DFT results

crystal, space group, system, theory, computed minimum direct band gap [eV]
MgZn5O6, No. 115, -1.5% [100] uniaxial strain, PBE0@PBE, 3.360
CdMg4S4Te, R3m, +2% biaxial strain in the (0001) plane, LAK, 1.459
Sb2Te2S, -, two-dimensional structure, DFT (r2SCAN), 1.147
SnSi7, Pm, +1.5% biaxial strain in the (100) plane, HSE03, 0.477